Calculated properties

At the level of a mean-field microkinetic model on r2SCAN+rVV10//rev-vdW-DF2 (worse than guessing on published processes), thermal ALD of Rh on Rh(211) from [RhCl(CO)2]2, then O2, then H2 (doses: 10 Pa for 2 s then 100 Pa for 10 s then 100 Pa for 10 s, with 5 s purges) (remark: this model missed its lab check; every site acts as a step edge in the model; the model has no sink for the precursor's carbon, so any that stays limits growth; the slab's lower magnetic state isn't used; unlimited, CVD-like growth from an endless supply of gas) shows a net growth per cycle (GPC) of Rh at 300 °C of 16 atoms/nm² and a net growth per cycle (GPC) of Rh at 400 °C of 370 atoms/nm². At the ωB97M-V//ωB97X-D3(BJ) level, the gas-phase addition of BCl₃ onto Ta((CH₃)₃CN)(N(CH₃)₂)3, yielding the adduct Ta(BCl₂NC(CH₃)₃)(N(CH₃)₂)3Cl shows an Eckart tunnelling factor κ at 100 °C for the highest TS of 1, an Eckart tunnelling factor κ at 200 °C for the highest TS of 1, an Eckart tunnelling factor κ at 300 °C for the highest TS of 1 and an Eckart tunnelling factor κ at 400 °C for the highest TS of 1. According to DD-r2SCAN, a defect pair of substitutional tellurium and an interstitial carbon atom in Si (net spin 0 μB at charge +2 and 1 μB at charge +1) (remark: such values missed their lab check) has a classical (Franck-Condon) emission energy for radiative electron capture at charge +2 of 0.55 eV and a vertical hole photoionization energy of the defect in charge state +2 of 0.60 eV. At the RPBE ΔSCF on r2SCAN+rVV10 geometries level, a surface Cu atom (bonded to 9 Cu, and to C of the adsorbate; 0.1 Å above the adsorbate-free surface's top heavy atom; one of 3 alike) beside the adsorbed product of the step AlMe2(OiPr) → AlMe(OiPr)* + Me* on bare Cu(111) (coverage 1.14 per nm²) (remark: its lab check passed, but had no case like this; the product may have lower forms) shows an E_B(Cu 2p3/2) (E_F = 0, calibrated to one experimental line) of 932.64 eV and a Cu 2p3/2 CLS relative to the substrate component of -0.17 eV. According to r2SCAN, a Ga atom (bonded to 5 O; 3.28 Å from the defect) at an O vacancy with one H 2.8 Å away (charge -1; as H on metal; the missing O was bonded to 3 Ga; the metals nearest to the vacant site are Ga at 1.5 Å, Ga at 1.7 Å, Ga at 2.2 Å, Ga at 3.2 Å and Ga at 3.3 Å) in amorphous In-Ga oxide (In:Ga = 1:5) (remark: not checked against measurements; a learned potential made the glass; metals trap two of the electrons, and in HSE06 such forms are almost never as stable as charge +1; without the cell's charged background, about 0.2 eV higher per unit of positive charge; with the core hole its sign may differ) has a Ga 1s binding energy shift without final-state effects, relative to the Ga average in the defect-free film of 0.16 eV and an initial-state ΔBE(Ga 1s) vs. the same atom without the defect of 0.23 eV. At the BEEF-vdW + harmonic transition-state theory on rescaled rev-vdW-DF2 geometries and vibrations level, outward hopping of atomic O at the Ru(101̄0) facet (the most weakly bound atom of an adsorbed layer of 14.4 O atoms/nm² (10 per cell), with the others left on the surface, from its most stable site 2.15 to 4.3 Å deep to that up to 2.15 Å deep) (remark: not checked against measurements) shows a base-10 logarithm of the rate constant in s⁻¹ at 200 °C of 0.3, a base-10 logarithm of the rate constant in s⁻¹ at 300 °C of 2.5 and a base-10 logarithm of the rate constant in s⁻¹ at 400 °C of 4.1. According to r2SCAN+rVV10, Ru(C5H5)2 adsorbed on the clean Ti(0001) surface (coverage 0.84 per nm², intact) (remark: partly dissociated, with a bond stretched by over 18%; may include a change of the slab's magnetic state; the slab's magnetism is unchecked; the slab's magnetism is probably much exaggerated) has an E_def,surf of 1.20 eV, an energy cost of distorting the adsorbate from its free geometry to its adsorbed geometry of 15.96 eV, an interaction energy of adsorbate and substrate frozen in their adsorbed geometries of -23.63 eV and an adsorption energy contribution from nonlocal vdW correlation of -1.04 eV. At the PBEsol on rescaled r2SCAN geometries level, an isolated 4.71 nm thick (010) slab of Si₂Zr (space group #63) (31 atomic layers, both faces Si-terminated and cut 2.14 Å above the next Zr layer) (remark: not checked against measurements) shows a formation energy per atom relative to the bulk compound at 0 K (chemical potential of excess atoms taken from silicon in the diamond structure) of 0.082 eV per atom and a 0 K surface excess energy per nominal area with a diamond-cubic silicon reservoir for off-stoichiometric atoms of 1.89 J m⁻². According to PW6B95-D3(BJ)//ωB97X-D3(BJ), the gas-phase protolysis B(CH3)3 + CH3C(O)OH → B(CH3)2(OC(CH3)(O)) + CH4 has a molar reaction enthalpy Δ_rH at T = 298 K of -114.1 kJ mol⁻¹. According to transition-state theory on r2SCAN+rVV10, one triplet O2 molecule in amorphous Hf2Si2O5N2 (at one cell's bottleneck, in a ring of 6 Si, 4 N and 2 O atoms, centred 2.14 Å from the nearest atom of the undisturbed glass, closest contact O to O 2.30 Å) (remark: not checked against measurements; a learned potential made the glass; the search can miss sites where the gas takes an electron or reacts; for the intact gas, which may also react with the glass; uncertain by an order of magnitude or more; a real film may be far more permeable) has a decimal logarithm of the permeability P (mol m⁻¹ s⁻¹ Pa⁻¹) of that simulation cell in the dilute-gas limit at 25 °C of -47.0, a decimal logarithm of the permeability P (mol m⁻¹ s⁻¹ Pa⁻¹) of that simulation cell in the dilute-gas limit at 200 °C of -35.4, a decimal logarithm of the permeability P (mol m⁻¹ s⁻¹ Pa⁻¹) of that simulation cell in the dilute-gas limit at 400 °C of -29.5 and a decimal logarithm of the permeability P (mol m⁻¹ s⁻¹ Pa⁻¹) of that simulation cell in the dilute-gas limit at 900 °C of -23.4. According to ωB97X-D3(BJ), the gas-phase protolysis Sc(acac)3 + HCl → Sc(acac)2Cl + Hacac (Hacac: acetylacetone (enol), acac: acetylacetonate) has a d(Sc-O) for the reacting bond of reactant 1 of 2.09 angstrom, a Sc–O Mayer bond order in the first reactant (reacting bond) of 0.92, a net charge on the Sc atom in reactant 1 by Hirshfeld partitioning of 0.54 e, a length of the hydrogen–chlorine bond that reacts in the second reactant of 1.28 angstrom and a Mayer bond order in reactant 2 of the H–Cl bond involved in the reaction of 0.99. According to DD-RSH-CAM + a hydrogenic model with r2SCAN's band mass, Br on O's site in α-SnO (space group P4/nmm) (remark: an unsure finite-size correction; the host's gap may be too wide; this method missed its lab check) has a transition level ε(0/+) measured from the VBM of 0.55 eV. At the harmonic transition-state theory on rev-vdW-DF2 level, the reaction Mo((CH3)3CN)2Cl2* + Al* → Mo((CH3)3CN)2Cl* + AlCl* on Mo(110) precovered with 14.3 Al per nm² (1.75 nm² cell) (remark: this method missed its lab check on clean surfaces' barriers; an adsorbed state may be short-lived; it may split as it lands; may be too fast, as any rise to the separated fragments isn't counted) shows a log10 k_fwd (s⁻¹ per site, unit coverages) at 200 °C of 8.9, a log10 k_fwd (s⁻¹ per site, unit coverages) at 300 °C of 9.6 and a log10 k_fwd (s⁻¹ per site, unit coverages) at 400 °C of 10.2. According to TASK on r2SCAN geometries, InN (space group P6_3mc) doped with 8.9×10²⁰ cm⁻³ of Se replacing 2.78% of the N atoms (periodic array of neutral dopants, at the undoped r2SCAN lattice, no spin-orbit coupling) (remark: not checked against measurements) has a ratio of free-electron concentration to dopant concentration of 1. At the HSE06 ΔSCF on r2SCAN geometries level, a defect pair of indium substituting for hafnium and magnesium substituting for hafnium in m-HfO₂ (charge -1, atom: O with 1 O at 1.50 Å, 1 Mg at 2.06 Å and 1 Hf at 2.21 Å, 2.1 Å from the defect) (remark: such values missed their lab check) shows an O 1s core-level shift relative to the same site in the perfect crystal of 2.07 eV and an O 1s core-level shift with respect to the site-averaged pristine bulk value of 1.81 eV. According to HISS, an O vacancy near the Al₂O₃/As-terminated GaAs(001) interface (1.8 Å into the amorphous Al2O3 from interface 1, the upper As-terminated (001) face of GaAs against Al2O3, at a site bonded to 3 Al) (remark: one site in one model; the same calculation in HSE06 missed its lab check) has a disproportionation energy U_eff for 2 D^q → D^(q+1) + D^(q−1), q = -1 of -0.01 eV. At the harmonic transition-state theory on optB88-vdW//rev-vdW-DF2 level, the reaction Co(tmeda)Cl2* → CoCl2* + tmeda* on Si-terminated CoSi2(111) (tmeda: tetramethylethylenediamine) (remark: the same calculation in rev-vdW-DF2 missed its lab check on barriers; a lower minimum than the products' lies just after the saddle) shows a 300 °C reverse rate constant per site at unit coverages, log10(k/s⁻¹) of 3.8. At the PBE0-D3(BJ)/SMD//B3LYP-D4 level, Si-O bond breaking by acid hydrolysis (H₃O⁺, aqueous) in the SiF₃-OSiH₃ cluster model of SiO₂ (no further explicit waters, etchant at 1 mol/L, associative path) (remark: this method missed its lab check; the change with temperature is unreliable; with so few waters the barrier may be far off) shows a log10(k_Eyring/s⁻¹) per bond at 80 °C with 1 mol/L etchant of -4.6 and a log10(k_Eyring/s⁻¹) per bond at 160 °C with 1 mol/L etchant of -2.5. According to r2SCAN-D4/SMD//B3LYP-D4, the Si-O bond cleavage of cluster Si(CH₂OH)(OH)₂-OSiH₃ (modelling a low-k film or a silane monolayer) by aqueous HF with H₃O⁺ (3 further explicit waters, etchant at 1 mol/L, its parts already together, associative path) (remark: this method missed its lab check) has a ΔG‡ at 25 °C (maximum rise in G from the reactants or any prior minimum) of 40.1 kJ mol⁻¹ and a log10 of the Eyring rate constant per bond (s⁻¹) at 25 °C and 1 M preassociated etchant of 5.8. At the r2SCAN level, a defect pair of iron substituting for gallium and a nitrogen vacancy in GaN (net spin 5 μB at charge +3 and 4 μB at charge +2, in a metastable form at charge +3) (remark: one charge would lose its carrier to a band; from an extrapolated curve; such values missed their lab check) shows an E_rel (q = +3, from the q = +2 geometry) of 0.41 eV and a Huang–Rhys factor on the q = +3 potential energy surface, starting from the q = +2 structure of 15. According to r2SCAN+rVV10, a shorted capacitor of monoclinic (P21/c) Hf0.5Zr0.5O2 (001) between Ir(110) electrodes (8 cation planes thick, ordered alloy, clamped to the polar phase's lattice, twofold axis a along the polar phase's long axis, fcc Ir strained to fit the film, abrupt single-domain model, at the wider of its two interfaces) (remark: not checked against measurements) has a 2D density of O(film)···Ir(electrode) close contacts of 6.3 per nm², a minimum O(film)–Ir(electrode) interatomic distance d_min of 1.93 angstrom, a mean contact distance between the film's oxygen and the electrode's iridium atoms of 2.02 angstrom, a 2D density of Hf(film)···Ir(electrode) close contacts of 11.4 per nm², a minimum Hf(film)–Ir(electrode) interatomic distance d_min of 2.82 angstrom and a mean contact distance between the film's hafnium and the electrode's iridium atoms of 3.23 angstrom. According to G0W0@ωB97X-D3(BJ)//ωB97X-D3(BJ), gaseous GaBr3(SMe2) (name: tribromo(dimethyl sulfide)gallium) (remark: not checked against measurements) has a binding energy of occupied level 2 counted down from the HOMO, degenerate levels counted once of 10.4 eV, a binding energy of occupied level 3 counted down from the HOMO, degenerate levels counted once of 10.6 eV, a binding energy of occupied level 4 counted down from the HOMO, degenerate levels counted once of 11.5 eV, a binding energy of occupied level 5 counted down from the HOMO, degenerate levels counted once of 11.9 eV, a binding energy of occupied level 6 counted down from the HOMO, degenerate levels counted once of 13.1 eV and a binding energy of occupied level 7 counted down from the HOMO, degenerate levels counted once of 14.3 eV. At the r2SCAN level, an O atom (bonded to 3 In and 1 Ga; 3.24 Å from the defect) at interstitial H (charge -1; as a hydroxyl; nearest metals In at 2.5 Å, In at 2.5 Å, Ga at 2.5 Å, Ga at 2.6 Å and In at 2.6 Å) in amorphous In-Ga-O with In:Ga = 1:2 (remark: not checked against measurements; a learned potential made the glass; metals trap two of the electrons, and in HSE06 such forms are almost never as stable as charge +1; without the cell's charged background, about 0.2 eV higher per unit of positive charge; with the core hole its sign may differ) shows an O 1s binding energy shift without final-state effects, relative to the O average in the defect-free film of 0.01 eV and an initial-state ΔBE(O 1s) vs. the same atom without the defect of -0.57 eV. According to rev-vdW-DF2, the reaction Al(CH3)2Cl* → Al(CH3)2* + Cl* on Al-terminated θ-CuAl2(001) precovered with 2.2 hfac per nm² (1.83 nm² cell, hfac: hexafluoroacetylacetonate) (remark: the layer has a lower arrangement that the search missed; the surface itself rearranges; counts from the reactant's rearranged layer; the top may be too high, as its layer is in a higher form than the reactant's; the search may have missed a lower arrangement of the layer) has a breaking Al-Cl bond distance at the TS of 2.93 angstrom, an imaginary frequency of the transition state (magnitude, rigid slab) of 114 cm-1, a Q_ads^TS (Bader, net) of 0.07 e and a zero-point energy correction to the forward activation energy of -0.02 eV. According to LAK on r2SCAN geometries, an H atom (neighbours In at 1.97 Å (which has 3 O), In at 2.07 Å (5 O); nearest O at 2.40 and 2.69 Å) at an O vacancy with one H 2.3 Å away (charge 0; as H on metal; the missing O was bonded to 2 In and 1 Ga; the metals nearest to the vacant site are Ga at 1.7 Å, In at 1.8 Å, In at 2.5 Å, Ga at 2.9 Å and Zn at 3.1 Å) in amorphous InGaZnO_x (In/Ga/Zn molar ratio 2/3/1) (remark: a learned potential made the glass; this form is never the stable one in HSE06) has a s contribution to the local spin moment in the PAW sphere of 0.087 electrons. At the r2SCAN molecular dynamics level, one impact of a neutral 25 eV H atom on freestanding monolayer h-BN (incident along the normal, on a line that passes 0.71 Å from B at the top and 0.73 Å from N at the top, slab at 0 K) (remark: one trajectory, not a mean) shows a minimum projectile–B distance along the trajectory of 0.76 angstrom, a minimum projectile–N distance along the trajectory of 0.71 angstrom, a maximum B recoil energy in the slab of 1.85 eV and a maximum N recoil energy in the slab of 1.36 eV. At the G0W0@ωB97X-D3(BJ)//ωB97X-D3(BJ) level, gaseous SnMe2Br (name: bromodimethyltin) (remark: not checked against measurements) shows a binding energy of occupied level 1 counted down from the HOMO, degenerate levels counted once of 8.1 eV, a binding energy of occupied level 2 counted down from the HOMO, degenerate levels counted once of 9.8 eV, a binding energy of occupied level 3 counted down from the HOMO, degenerate levels counted once of 10.1 eV, a binding energy of occupied level 4 counted down from the HOMO, degenerate levels counted once of 10.3 eV, a binding energy of occupied level 5 counted down from the HOMO, degenerate levels counted once of 10.6 eV and a binding energy of occupied level 6 counted down from the HOMO, degenerate levels counted once of 11.0 eV. According to HISS, near-interfacial C_i defect in an a-HfO₂/a-In₃GaZn₂O₈ stack (0.9 Å into the amorphous In3GaZn2O8 from interface 2, bonded to 3 O at charge +4, bonded to 1 In + 2 O at charge +2, Fermi level at the VBM of amorphous In3GaZn2O8, against graphite) (remark: one site in one model; not converged with the cell's size; not checked against measurements) has a formation energy of the +2 charge state of -3.26 eV. At the ωB97M-V//ωB97X-D3(BJ) level, the reactant complex (RC) for VCl₄ + (CH₃)₂NNH₂ → V(CH₃N(CH₃)NH)Cl₃ + HCl (protolysis, gas phase) (doublet) (remark: not checked against measurements) shows a ΔH(298 K) relative to separated reactants of -76.9 kJ mol⁻¹. According to PBEsol, the isolated Au adatom on Ag(111) at an A step (square microfacet) has an adatom energy at the step bottom relative to the terrace of -0.636 eV. According to PBE0-D3(BJ)//ωB97X-D3(BJ), the reactant complex of the gas-phase insertion TaH3Cp2 + SiF2 → TaH2(SiHF2)Cp2 (singlet) (remark: not checked against measurements) has a ΔH(298 K) relative to separated reactants of -68.4 kJ mol⁻¹. At the LAK on r2SCAN geometries level, an O atom (bonded to 3 Ga and 1 Zn; to 2 Ga and 1 Zn without the defect; 3.54 Å from the defect) at an O vacancy holding one H (charge -1; as H on metal; the missing O was bonded to 1 Ga and 3 Zn; nearest metals Zn at 1.7 Å, Zn at 1.9 Å, Ga at 2.2 Å, Zn at 2.6 Å and Ga at 3.2 Å) in amorphous Ga-Zn oxide (Ga:Zn = 1:1) (remark: such values missed their lab check; a learned potential made the glass; metals trap two of the electrons) shows a NQCC C_Q for ¹⁷O of 2.70 MHz.